Ba₂NaLiTe₂F₂ (space group P4̄m2)
functional: HSE06
calculated bandgap: 3.5 eV

Y₅Fe₂ (space group C2/c), (100) surface plane, 7.7 Å film
functional: vdW-DF2
density of states within about 0.2 eV of the Fermi energy: 1.178 states/eV per atom

TaNiGe (space group Pnma), (001) surface plane, 3.6 Å film
functional: HSEsol
remark: doubtful: it includes the strain energy of another functional's geometry
surface formation energy: 2.6 J m⁻²

kingstonite (Rh3S4) (space group C2/m), neutral Rh vacancy (site 2 of 4), 42-atom cell
functional: vdW-DF-C09
density of states within about 0.4 eV of the Fermi energy: 0.387 states/eV per atom

K3AuSn4 (space group Pmmn), neutral Au vacancy, 32-atom cell
functional: WC
remark: doubtful
total spin magnetic moment of the cell: 0.215 μB
maximum local spin moment: 0.078 μB

Rb₂Ti₆O₁₃ (space group C2/m), neutral Ti vacancy defect (VTi) (site 1 of 3), 42-atom cell, from the pure elements
functional: LDA
remark: doubtful: it includes the strain energy of another functional's geometry
ΔEf: 13.7 eV

Li₃AcBi₂ (space group P3̄m1)
functional: r2SCAN
calculated lowest direct band-gap energy E_dir: 1.070 eV

Mn₃N₂ (space group R3̄c), (0001) surface plane, 6.8 Å film
functional: AM05
remark: doubtful: the result may owe much to the strain of another method's geometry
work function Φ: 4.9 eV

Ag₃InGa₃ (space group P6₃/mmc), (0001) surface plane, 7.1 Å film
functional: SG4
remark: doubtful: it includes the strain energy of another functional's geometry
surface formation energy: 0.6 J m⁻²

MnIr₄ (space group I4/m), (110) surface plane, 12.7 Å film
functional: r2SCAN
remark: not the ground state
surface formation energy: 3.2 J m⁻²

Sc₅AsSe₄ (space group Immm), neutral Sc vacancy defect (VSc) (site 2 of 3), 30-atom cell, from the pure elements
functional: LDA
remark: doubtful: it includes the strain energy of another functional's geometry
ΔEf: 1.1 eV

CaIn₃Bi₂ (space group C2/c), (001) surface plane, 17.9 Å film
functional: HSE12
remark: doubtful: it includes the strain energy of another functional's geometry
surface formation energy: 0.4 J m⁻²

LiLuS2 (space group R-3m), neutral O interstitial, 28-atom cell, from the pure elements
functional: r2SCAN
ΔEf: -0.7 eV

Ti₂W (space group P2₁/m), (010) surface plane, 11.2 Å film
functional: EAM (force field)
surface formation energy: 1.7 J m⁻²

keatite (SiO₂), Zn incorporated on the Si sublattice (ZnSi) (site 1 of 2), 1 in 12
functional: r2SCAN
total spin magnetic moment of the cell: 2 μB
maximum local spin moment: 0.417 μB

LaPtSiGe (space group Amm2)
functional: PET-MAD-S 1.6 (machine-learned potential)
K0: 93 GPa

InVO₄-V, Ru incorporated on the In sublattice (Ru_In), 1 in 8
functional: N12
total spin magnetic moment of the cell: 0.999 μB
maximum local spin moment: 0.720 μB

Zn₇Se₅Te₂ (space group R3m), Cl incorporated on the Se sublattice (ClSe) (site 2 of 5), 1 in 15
functional: r2SCAN
unit-cell parameter a: 4.124 Å
length of lattice vector c: 70.29 Å
average distance from the dopant site to its 4 nearest neighbors: 2.630 Å
ΔV_atom/V_atom: 1.190 %

Co₃CuAl₄ (space group P4/mmm)
functional: LDA
remark: doubtful: it includes the strain energy of another functional's geometry
ΔHf: -0.6 eV/atom

ZrS₃ (space group P2₁/m)
functional: optB88-vdW
calculated largest Eg near the Fermi energy: 1.180 eV
calculated HOMO-LUMO gap: 1.180 eV
experiment: optical gap 2.17 eV (monoclinic, single crystal, optical transmission)

Cs₂MoBr₆ (space group Fm3̄m), Se incorporated on the Br sublattice (SeBr), 1 in 24
functional: SevenNet-0 (machine-learned potential)
substitution energy E_sub: 0.9 eV

Hf₃TiO₈ (space group Immm)
functional: PBEsol
εs: 50

Sr₃Ca₂Al₅Sn (space group P6̄m2), Cd incorporated on the Ca sublattice (CdCa), 16.7% Cd
functional: r2SCAN
unit-cell parameter a: 5.687 Å
length of lattice vector c: 10.83 Å
average distance from the dopant site to its 16 nearest neighbors: 3.758 Å
ΔV_atom/V_atom: -0.282 %

Cs₂Zn₃Cd₅P₂As₄ (space group Fmm2)
functional: PBEsol
ΔHf: -0.2 eV/atom

Hf₇ZrN₈ (space group P1̄), S incorporated on the N sublattice (SN) (site 3 of 4), 1 in 16
functional: HSE06
density of states within about 0.4 eV of the Fermi energy: 0.264 states/eV per atom

TiS₂ (space group P3̄m1), Mg incorporated on the Ti sublattice (MgTi), 1 in 9
functional: rVV10
substitution energy E_sub: 2.5 eV

CoNiCu₂ (space group P6̄m2), (112̄0) surface plane, 4.9 Å film
functional: r2SCAN
net magnetization: 0.6 μB/atom

PtCu4 (space group I4/mmm), (110) surface, 7.7 Å film
functional: SG4
density of states within about 0.2 eV of the Fermi energy: 0.395 states/eV per atom

Li₂BaSiSSe₃ (space group Cm), Cl incorporated on the S sublattice (ClS), 1 in 8
functional: HSE06
remark: doubtful: a label or description may not fit the structure that was computed
mean nearest-neighbor distance dNN of the dopant site: 2.447 Å

InSn₃ (space group P6₃/mmc), (0001) surface plane, 5.5 Å film
functional: optPBE-vdW
remark: doubtful
density of states within about 0.2 eV of the Fermi energy: 0.446 states/eV per atom

ScTiNi₂ (space group P4/mmm), (110) surface plane, 6.4 Å film
functional: HSE06
calculated bandgap: 0.0 eV

Ba₃Se₂Po (space group P3̄m1)
functional: r2SCAN+D3(BJ)-ATM
atomic volume: 39 Å³ per atom